When a Va_O-C_Al pair in α-alumina in R-3c (net spin 0 μB at charge +1 and 1 μB at charge 0, in a metastable form at charge +1) is calculated with DFT-r2SCAN (remark: it has rearranged away from the named sites; one charge is never the lowest (negative U); such values missed their lab check), the reorganisation energy λ for q = +1, starting at the q = 0 equilibrium geometry is 1.64 eV, the HR factor, q = +1, starting at the q = 0 geometry is 22, the effective mode energy in charge state +1, one-dimensional +1/0 configuration coordinate is 69 meV, the reorganisation energy λ for q = 0, starting at the q = +1 equilibrium geometry is 1.73 eV, the HR factor, q = 0, starting at the q = +1 geometry is 24 and the effective mode energy in charge state 0, one-dimensional +1/0 configuration coordinate is 64 meV. We ran rev-vdW-DF2//r²SCAN+rVV10 on the etch step *La + *OH + HBr(g) → *La-Br + H2O(g) (HBr turning OH into H2O; once the site has reacted with 1 HBr) on bare hexagonal La2O3(0001) (1.20 nm² cell) (remark: not checked against measurements; other bonds change too) and found that its ΔE_rxn (separated reactants → separated products, best site found) is -0.60 eV. We ran PBEsol on r²SCAN geometries on Ga interstitial in amorphous SiBCN with an H content of 8% (charge +1, mean over cells) (remark: not checked against measurements; the glass is a bond-switching model; the guest binds to a flaw of the glass in some cells) and found that its Em for migration 10 Å away from the lowest-energy site is 1.58 eV. When gaseous SnMe(vinyl) (name: methyl(vinyl)tin) is calculated with binary-encounter-Bethe (BEB) theory on G0W0 levels//ωB97X-D3(BJ) (remark: not checked against measurements), the total electron-impact ionization cross section at 10 eV is 0.575 Å², the total electron-impact ionization cross section at 12 eV is 1.69 Å², the total electron-impact ionization cross section at 15 eV is 3.47 Å², the total electron-impact ionization cross section at 20 eV is 6.66 Å², the total electron-impact ionization cross section at 30 eV is 10.7 Å² and the total electron-impact ionization cross section at 50 eV is 13.3 Å². When Br bound to the Si vacancy in TiSi (titanium monosilicide) in Pnma (Br next to 5 Ti and 2 Si) is calculated with RPBE on rescaled r²SCAN geometries (remark: not checked against measurements; the lowest interstitial has a host atom off its site, which may take a high barrier to reach; in the undisturbed crystal it would dissolve less, bind to vacancies more strongly and perhaps move faster; the small cell strains the interstitial, raising its energy), the ZPE-uncorrected E_bind(Br_i–vacancy) with attraction taken as positive is 5.85 eV and the Br–vacancy binding energy (relative to interstitial Br, positive for attraction, with r2SCAN ZPE correction) is 5.85 eV. When Si on In's site with added H near the interface of amorphous HfO2 on amorphous In2O3 (3.1 Å into the amorphous In2O3 from interface 1) is calculated with DFT-r2SCAN (remark: one site in one model; includes a wider rearrangement of the stack; its depth differs with its charge; not checked against measurements), the energy released on binding a free H atom, with the Fermi level at the valence-band maximum of amorphous In2O3 is 4.85 eV and the detachment energy of hydrogen as a free atom when the Fermi level lies at midgap of amorphous In2O3 is 4.18 eV. We ran DFT-r2SCAN on N diffusion along the Σ7 (21-30)[0001] symmetric tilt grain boundary in hcp Ru (remark: this method missed its lab check) and found that its sum of migration energy along [0001] and any defect formation energy is 0.61 eV, its sum of migration energy along [4-510] and any defect formation energy is 1.83 eV, its minimum activation energy over directions, referenced to bulk diffusion is -0.40 eV and its Qgb,min − Q_bulk + E_seg is -2.13 eV. When N on O's site next to interstitial Li in beta-Ga2O3 in C2/m (charge +1, spin 1/2, on the O site with 3 Ga at a mean 1.87 Å, about C1 symmetry, nucleus: Ga with 5 O at 1.94 to 2.13 Å and 1 N at 1.95 Å, 1.95 Å from the atom with the most spin) is calculated with DD-PBE0 on HSE06 geometries, the ⁶⁹Ga quadrupolar coupling constant CQ is -27.8 MHz and the integrated spin magnetization in the atom's Voronoi volume is -0.004 electrons. When a surface Hf atom (bonded to 5 O and N, and to Cl of the adsorbate; 1.3 Å below the adsorbate-free surface's top heavy atom) beside intact adsorbed Cl2 on aminated m-HfO2(001) with 3.8 bridging NH2/nm² and 3.8 bridging OH/nm² (coverage 0.95 per nm²) is calculated with PBEsol ΔSCF on r²SCAN+rVV10 geometries (remark: its lab check passed, but had no case like this; the surface is metastable, as it has a lower form; at best metastable, as a reacted form is lower; a bond of the surface opens; less sure for a transition metal in a compound), the binding energy offset of the hafnium 4f7/2 photoemission peak from the substrate's own peak is -0.12 eV. We ran LAK on r²SCAN geometries on an O atom (neighbours Ga at 1.86 Å (which has 3 O), Zn at 1.96 Å (4 O), Zn at 2.02 Å (5 O), Zn at 2.03 Å (5 O); 2.9 Å from the defect) at an O vacancy (charge 0; the missing O was bonded to 1 In, 1 Ga and 2 Zn; nearest metals Ga at 1.4 Å, Zn at 1.6 Å, Zn at 1.7 Å, In at 2.7 Å and Zn at 3.3 Å) in amorphous phase of In-Ga-Zn-O with 5:1:6 cation stoichiometry (remark: such values missed their lab check; a learned potential made the glass) and found that its ¹⁷O quadrupole coupling constant (C_Q) is -2.83 MHz and its η (EFG) is 0.76. We ran HISS on C_O + F near the interface of amorphous SiO2 on amorphous InGaZnO4 (1.7 Å into the amorphous InGaZnO4 from interface 1) (remark: one site in one model; a metastable level in HSE06; includes a wider rearrangement of the stack; the same calculation in HSE06 missed its lab check) and found that its Et − Ev (+2/+1), a-InGaZnO4 is 2.50 eV. When the reaction AlCl3(g) → AlCl2* + Cl* (dissociative adsorption; AlCl2 goes to the Ge rest atom and Cl to the Ge adatom) at an adatom and the nearest rest atom (bare Ge and bare Ge) on unpassivated Ge(111)-2×2 surface with germanium adatoms (1.66 nm² cell) is calculated with transition-state theory on rev-vdW-DF2//r²SCAN+rVV10 (remark: r2SCAN+rVV10 missed its lab check on barriers; the saddle may be that of another motion), the decadic logarithm of the rate per available site in 1/s, from the gas phase over the barrier, at 1 Torr and 500 °C is 4.2, the log₁₀ of the first-order rate constant for reaction from the adsorbed state, in s⁻¹, at 300 °C is 4.8, the log₁₀ of the first-order rate constant for reaction from the adsorbed state, in s⁻¹, at 400 °C is 5.9 and the log₁₀ of the first-order rate constant for reaction from the adsorbed state, in s⁻¹, at 500 °C is 6.7. When a Ga atom (bonded to 4 O at 1.79 to 1.87 Å) in amorphous In-Ga oxide (In:Ga = 1:5) (defect-free, quenched sample 8) is calculated with r²SCAN with semicore states (remark: such values missed their lab check; a learned potential made the glass), the quadrupole interaction constant C_Q of the ⁷¹Ga nucleus is -29.8 MHz. We ran rev-vdW-DF2 on Ni(CO)4 on the Al/Ni-terminated (110) surface of NiAl at an initial C2H5 coverage of 4.3 nm⁻² (0.94 nm² cell) (remark: the layer rearranges into a higher form than its reference, and a lower one may exist) and found that its q_Bader(ads) is -0.94 e and its ΔWF on adsorption is -0.10 eV. We ran DFT-r2SCAN on a Si_Zr-Mg_Zr pair in monoclinic zirconia (charge -2, C1 symmetry, local vibrational mode: the 3rd highest of 3, mainly a stretch of O-Si) (remark: its lab check passed, but had no case like this; the structure may be metastable in r2SCAN) and found that its ²⁸Si→³⁰Si isotope shift of the harmonic frequency for the defect's Si atom is -6.0 cm^-1 and its harmonic wavenumber shift Δν for ¹⁸O-for-¹⁶O substitution at one oxygen atom 1.65 Å from the defect's silicon is -28.1 cm^-1. We ran HSE06 on r²SCAN geometries on an O atom (bonded to 3 In and 1 Zn; 2.75 Å from the defect) (the lower in coupling of 2 such) at an O vacancy with one H 2.5 Å away (charge -1; as H on metal; the missing O was bonded to 2 In, 1 Ga and 1 Zn; the metals nearest to the vacant site are In at 1.8 Å, In at 1.9 Å, In at 2.7 Å, In at 3.3 Å and Ga at 3.6 Å) in amorphous phase of In-Ga-Zn-O with 5:1:3 cation stoichiometry (remark: such values missed their lab check; a learned potential made the glass; it may ionize in a larger cell; metals trap two of the electrons, and in HSE06 such forms are almost never as stable as charge +1) and found that its ¹⁷O quadrupole coupling constant (C_Q) is 0.86 MHz. We ran PBEsol on HSE06 geometries on a Ta_Si center in zinc-blende Si0.5Ge0.5 in F-43m (an ordered alloy, charge -1, spin 1, about Td symmetry, nucleus: Ge with 3 Si at 2.39 Å and 1 Ta at 2.52 Å, 2.52 Å from the atom with the most spin, mean of 4 alike) (remark: the isotropic part lacks core polarization) and found that its a_iso(⁷³Ge) is 10.3 MHz and its b(⁷³Ge) (hyperfine tensor with A∥ = a + 2b) is 0.28 MHz. We ran r²SCAN+rVV10 on the band of the C-H stretch of CH2 bonded to two C (the higher in wavenumber of 2 such; one mode per cell) at the reacting site after the step Ru(chd)(CO)3 → Ru(chd)(CO)2* + CO (chd = 1,3-cyclohexadiene) on (0001) surface of β-Si3N4 bearing 6.0 NH2 and 6.0 NH per square nanometer (1.5 nm² cell) (remark: such values missed their lab check in r2SCAN+rVV10; the product may have lower forms) and found that its ν̃_harm is 3057 cm^-1, its 0→1 transition wavenumber (Morse oscillator estimate) is 2919 cm^-1 and its harmonic band position after H → D exchange is 2254 cm^-1. We ran DFT-PBEsol on indium segregated at the Cu(001)∥TiN(001) coincidence interface (one solute atom per 0.83 nm², matched at 13:9 surface cells, rotated by 33.7°, TiN strained by 1.5% and 1.5%) (remark: the same calculation in r2SCAN missed its lab check; an idealized interface, with no sites tried inside the TiN) and found that its solute-induced change in the work of separation per solute atom in the Rice-Wang model, solute on the TiN side after fracture (negative = embrittling) is 1.34 eV. We ran rev-vdW-DF2 on W substituted for one N atom 4.3 Å below the TiN(100) surface (W relaxes off the site) (remark: this method missed its lab check on pure metals) and found that its E_f(W_N) with μ_W from bulk W and μ_N = E(NH3, g) − 3/2 E(H2) is 11.08 eV. When an O vacancy near the interface of amorphous La2O3 on amorphous SiO2 (4.9 Å into the amorphous La2O3 from interface 1, at a site bonded to 4 La) is calculated with TASK (remark: one site in one model; includes a wider rearrangement of the stack; the carrier is trapped on other atoms nearby; not converged with the cell's size; the same calculation in HSE06 missed its lab check), the U_eff (q = 0) is 0.52 eV and the U_eff (q = -1) is 0.18 eV. When an Os_Ti center in rutile titanium dioxide in P4_2/mnm (net spin 0 μB at charge +4 and 1 μB at charge +3) is calculated with HISS (remark: an unsure charge correction; depends on the cell's size; the host also self-traps holes; such barriers missed their lab check, and real ones can be far lower), the classical hole-capture energy barrier from the crossing of the configuration-coordinate curves, initial charge +3 is 0.01 eV and the ΔEb for h⁺ capture (Marcus), initial charge state +3 is 0.01 eV. When Mn on Ga's site next to interstitial Be in wurtzite GaN in P63mc (in its lowest form at each charge) is calculated with DFT-HSE06 (remark: the pair may not be bound; not checked against measurements), the E_f(strained) − E_f(unstrained) for q = +3 at EF = E_VBM, hydrostatic ΔV/V0 = -1.5% is 149 meV, the E_f(strained) − E_f(unstrained) for q = +3 at EF = E_VBM, hydrostatic ΔV/V0 = +1.5% is -148 meV, the change in defect formation energy at -2% biaxial strain in the (001) plane for charge state +3, with the Fermi level at the VBM is 443 meV, the ΔE_form (-1% strain, uniaxial stress ∥ [100], q = +3, EF at VBM, most stable orientation) is 148 meV and the ΔE_form (+1% strain, uniaxial stress ∥ [100], q = +3, EF at VBM, most stable orientation) is 12 meV. We ran DFT-r2SCAN on a Nb_Ca center in CaF2 (calcium fluoride) in Fm-3m (remark: the spin is unsure) and found that its Nb local moment for q = +1 (PAW sphere) is 1.61 μB and its Nb local moment for q = 0 (PAW sphere) is 0.79 μB. We ran BEEF-vdW on rev-vdW-DF2 geometries on an ordered monolayer of the thiol C8H18S (R-SH → RS* + ½ H2, R = octyl) on bare Cu(110) surface (5.58 molecules per nm², 1 per cell) (remark: not checked against measurements) and found that its substrate workfunction (WF) before SAM deposition is 4.64 eV. We ran PBE0-D3(BJ)/SMD//B3LYP-D4 on the splitting of Zn(OH)(H2O)2-OIn(OH)2(H2O) at the Zn-O linkage by aqueous HCl etchant (cluster model for IGZO, ITO and other In, Ga, Zn or Sn oxides) (3 further explicit waters, etchant at 1 mol/L, its parts already together, a path on which the metal first binds the new group) (remark: this method missed its lab check; the metal has fewer neighbors than in many solids, so may react far more easily than its film; the metal may hold too few waters; ωB97M-V's barriers on metals are below measured ones; forms with a further bridge, which can be much lower, were left out) and found that its ΔG‡(25 °C, largest rise from reactants or any earlier minimum) is 46.1 kJ/mol and its log10 k (Eyring, per bond, k in s⁻¹, 25 °C, 1 M preassociated etchant) is 4.7. We ran r²SCAN ΔSCF on an In atom (with a share of the trapped electrons; neighbours O at 2.08, 2.14, 2.19, 2.29 and 2.43 Å; nearest metal Ga at 2.85 Å; 2.31 Å from the defect) at an O vacancy (charge 0; the missing O was bonded to 3 In and 1 Ga; nearest metals In at 1.5 Å, Ga at 1.8 Å, In at 2.3 Å, In at 2.4 Å and Zn at 3.0 Å) in amorphous phase of In-Ga-Zn-O with 3:1:2 cation stoichiometry (remark: not checked against measurements; a learned potential made the glass; it may ionize in a larger cell) and found that its ΔEB(In 3d) with respect to the pristine-film In average is -0.26 eV. When the aqueous cleavage of the Ge-Ge bond of GeH2-Ge on an edge of a ten-atom cage cut from germanium and capped with H, as on a (100) face (a cluster model of germanium) by F⁻ (3 further explicit waters, etchant at 1 mol/L, direct path with no adduct) is calculated with LC-ωPBE-D3(BJ)/SMD//B3LYP-D4 (remark: this method missed its lab check; ωB97M-V's barriers for Ge and SiGe are far above those from measured etch rates), the ΔG‡(25 °C, largest rise from reactants or any earlier minimum) is 172.0 kJ/mol and the log10 of the reaction rate per bond in 1/s from the Eyring equation at 25 °C with 1 M etchant is -17.3. When the band of the O-H stretch of hydrogen-bonded OH bonded to Ru and Si (one mode per cell) at the reacting site before the step O-H* + O-Ru(C5H5)* → (O)2Ru* + CpH (earlier: RuCp2 binds at O-H and loses Cp as CpH) on amorphous SiO2 with 4.1 OH per nm² (1.5 nm² cell) is calculated with r²SCAN+rVV10 (remark: not checked against measurements; one small patch, and a learned potential made the glass), the IR band intensity per simulation cell (electric field along the surface normal) is 2.4 km/mol. When CdTe in F-43m (in compression along [110], other stresses relaxed) is calculated with DFT-r2SCAN (remark: past the first instability in r2SCAN), the true compressive stress at 12% compression is 6.01 GPa, the true compressive stress at 14% compression is 7.41 GPa, the true compressive stress at 16% compression is 9.04 GPa, the true compressive stress at 18% compression is 10.7 GPa, the true compressive stress at 20% compression is 12.7 GPa and the true compressive stress at 22% compression is 14.2 GPa. We ran HSE06 on r²SCAN geometries on an O atom (bonded to 1 Ga and 2 Zn; 2.96 Å from the defect) at an O vacancy with one H 2.2 Å away (charge -1; as H on metal; the missing O was bonded to 1 Ga and 3 Zn; the metals nearest to the vacant site are Zn at 1.5 Å, Zn at 1.9 Å, Zn at 2.1 Å, Ga at 2.3 Å and Ga at 3.4 Å) in amorphous Ga-Zn oxide (Ga:Zn = 1:1) (remark: such values missed their lab check; a learned potential made the glass; the structure isn't a minimum in HSE06; metals trap two of the electrons) and found that its ¹⁷O quadrupole coupling constant (C_Q) is 5.03 MHz. When an O atom (neighbours Zn at 1.89 Å (which has 4 O), Zn at 1.96 Å (4 O), In at 2.14 Å (5 O); 2.31 Å from the defect) at an O vacancy (charge +2; the missing O was bonded to 2 In and 2 Zn; nearest metals Zn at 2.3 Å, In at 2.3 Å, In at 2.3 Å, Zn at 2.8 Å and Zn at 3.2 Å) in amorphous phase of In-Ga-Zn-O with 1:1:2 cation stoichiometry is calculated with HSE06 on r²SCAN geometries (remark: such values missed their lab check; a learned potential made the glass), the ¹⁷O quadrupole coupling constant (C_Q) is 3.51 MHz and the η (EFG) is 0.33.